{"compound": "ScY₂Li₃Se₆", "space_group": "C2/m", "method": "r2SCAN shifted to the HSE06 gap", "static refractive index n(0)": 2.50, "high-frequency dielectric constant ε_∞": 6.23, "refractive index at 589 nm": 2.69, "birefringence in the long-wavelength limit": 0.118, "Δn at 589 nm": 0.170, "direct absorption edge (α = 1 μm⁻¹) [eV]": 3.23}
{"compound": "C₁₁H₉FN₂O₅", "space_group": "P1̄", "method": "r2SCAN+rVV10 shifted to the HSE06 gap", "static refractive index n(0)": 1.76, "high-frequency dielectric constant ε_∞": 3.09, "refractive index at 589 nm": 1.81, "birefringence in the long-wavelength limit": 0.543, "Δn at 589 nm": 0.625, "Abbe coefficient": 17}
{"compound": "C₁₆H₄N₂S₂F₆", "space_group": "P1̄", "method": "r2SCAN+rVV10 shifted to the HSE06 gap", "static refractive index n(0)": 2.01, "high-frequency dielectric constant ε_∞": 4.03, "refractive index at 589 nm": 2.22, "birefringence in the long-wavelength limit": 0.904, "Δn at 589 nm": 1.318, "direct absorption edge (α = 1 μm⁻¹) [eV]": 3.00}
{"compound": "C₁₄H₁₅N₃O₅S₂", "space_group": "P1", "method": "r2SCAN+rVV10 shifted to the HSE06 gap", "static refractive index n(0)": 1.77, "high-frequency dielectric constant ε_∞": 3.14, "refractive index at 589 nm": 1.82, "birefringence in the long-wavelength limit": 0.242, "Δn at 589 nm": 0.284, "Abbe coefficient": 20}